Simulation summary

HSE06-D3(BJ)//r2SCAN+rVV10 with a ωB97M-V cluster correction gives the etch step (*Si)2(*SiF)Si• + COF2(g) → (*Si)2(*SiF)SiF + COF(g) (the dangling bond taking F from COF2) on dimer-reconstructed Si(100)-(2×1) surface with each dimer atom capped by one F (1.18 nm² surface cell) (remark: not checked against measurements) an initial-state adsorption energy E_ads (negative values indicate binding) of -0.35 eV, a reaction energy ΔE = E(separated products) − E(separated reactants) of -0.42 eV, an energy change from the separated reactants to the products as adsorbed, desorption not included of -0.72 eV and a desorption energy of the volatile product of 0.30 eV.

HSE06-D3(BJ)//r2SCAN+rVV10 gives the reaction Si2H6(g) → Si2H5* + H* (dissociative adsorption) at the two atoms of one dimer (bare Ge and bare Ge) on clean, 2×1-reconstructed three-layer Ge film on Si(001) (2.36 nm² surface cell) (remark: not checked against measurements) a binding energy before reaction (negative if bound) of -0.74 eV and an E_rxn (product vs. separated reactants) of -1.93 eV.

RPBE//r2SCAN+rVV10 predicts that the etch step (*O)3SiF + H(g) → (*O)2SiF• + *OH (H• breaking the Si-O back bond, from the O side) on a-SiO2 with 4.1 OH/nm² (Si site with initial d(Si–F) = 1.58 Å and d(Si–O) = 1.60, 1.61, 1.63 Å, 1.45 nm² supercell) (remark: not checked against measurements; one patch of a glass that a learned potential made; one site of one small amorphous model; the reference surface relaxed to a lower form; the surface is metastable, as it has a lower form) has an initial-state adsorption energy E_ads (negative values indicate binding) of 0.17 eV and a product energy with respect to the separated reactants of -0.56 eV.

rev-vdW-DF2//r2SCAN+rVV10 predicts that the reaction Si2H6(g) → SiH3* + SiH3* (dissociative adsorption; the two halves go to the two atoms of one dimer) at whichever two nearby dimer atoms give the lowest path (bare Ge and bare Ge) on clean Ge(001)-2x1 (2.56 nm² surface cell) (remark: not checked against measurements) has a binding energy before reaction (negative if bound) of -0.44 eV and an E_rxn (product vs. separated reactants) of -1.60 eV.

r2SCAN+rVV10 gives the etch step *NH + HBr(g) → Br (on 1 Si) + *NH-H (HBr splitting its H-Br bond; once the site has reacted with 1 HBr) on clean β-Si3N4(0001) surface (1.50 nm² surface cell) (remark: not checked against measurements; the surface is metastable, as it has a lower form) a binding energy of the reactant to the surface (negative if bound) of -0.87 eV and an energy of reaction (infinitely separated reactants to product) of -2.00 eV.

RPBE//r2SCAN+rVV10 gives the ligand transfer F* + HI → I* + HF, which hands I to a top Al atom (originally bonded to 3 O and 3 F) on fluorinated α-Al2O3 (0001) surface with an F coverage of 15.3 nm⁻² (1.37 nm² surface cell) (remark: not checked against measurements) an initial-state adsorption energy E_ads (negative values indicate binding) of 0.08 eV, a reaction energy ΔE = E(separated products) − E(separated reactants) of 2.09 eV, an energy change from the separated reactants to the products as adsorbed, desorption not included of 2.15 eV and a desorption energy of the volatile product of -0.06 eV.

HSE06-D3(BJ)//r2SCAN+rVV10 gives the reaction Al(CH3)3(g) + H* → Al(CH3)2* + CH4(g) (exchange with a surface group; the molecule's C atom bonds to the surface group's H atom, and the rest of the molecule stays on the surface) at a surface N adatom on H-covered GaN(0001)-2×2 with N adatoms (1.05 nm² cell) (remark: not checked against measurements) a binding energy before reaction (negative if bound) of -1.20 eV, a net reaction energy including product desorption, from separated reactants to separated products of -1.37 eV, an E_rxn with the gaseous product still adsorbed, relative to the separated reactants of -1.66 eV and a desorption energy of the gas-phase product of 0.29 eV.

r2SCAN+rVV10 predicts that the reaction OH* + EtSH → SEt* + H2O (surface group's replacement) on monoclinic HfO2(-111) ALD starting surface with 2.3 terminal hydroxyls and 2.3 bridging hydroxyls (OH) per nm² (1.31 nm² surface cell) (remark: not checked against measurements) has a binding energy before reaction (negative if bound) of -1.12 eV, a net reaction energy including product desorption, from separated reactants to separated products of 0.08 eV, a reaction energy at the most stable site found, from separated reactants to separated products of -0.15 eV, an E_rxn with the gaseous product still adsorbed, relative to the separated reactants of -1.04 eV and a desorption energy of the gas-phase product of 1.13 eV.

rev-vdW-DF2//r2SCAN+rVV10 gives the etch step *Zr + *OH + HF(g) → *Zr-F + H2O(g) (HF turning OH into H2O) on hydroxyl-terminated monoclinic-phase ZrO2(001) carrying 7.5 bridging OH groups per nm² (1.07 nm² surface cell) (remark: not checked against measurements) an initial-state adsorption energy E_ads (negative values indicate binding) of -0.49 eV, a reaction energy ΔE = E(separated products) − E(separated reactants) of -0.28 eV and an energy change from the separated reactants to the products as adsorbed, desorption not included of -0.78 eV.

HSE06-D3(BJ)//r2SCAN+rVV10 predicts that the reaction Ge2H6(g) → GeH3* + GeH3* (dissociative adsorption) at the two atoms of one dimer (bare Si and bare Si) on otherwise H-covered Si(001)-2×1, with one C atom just under the site (2.36 nm² cell) (remark: not checked against measurements) has a binding energy before reaction (negative if bound) of -0.74 eV and an E_rxn (product vs. separated reactants) of -2.93 eV.

ωB97M-V//r2SCAN+rVV10 predicts that the reaction PH3(g) + CH3* → PH2* + CH4(g) (exchange with a surface group; the molecule's H atom bonds to the surface group's C atom, and the rest of the molecule stays on the surface) at a surface Ga atom at the trench's edge on β2 phase of the otherwise clean GaAs(001)-(2×4) surface (neighbouring As atom carrying H, lateral cell area 2.55 nm²) (remark: not checked against measurements) has a binding energy before reaction (negative if bound) of -0.78 eV, a net reaction energy including product desorption, from separated reactants to separated products of 0.02 eV, an E_rxn with the gaseous product still adsorbed, relative to the separated reactants of -0.28 eV and a desorption energy of the gas-phase product of 0.30 eV.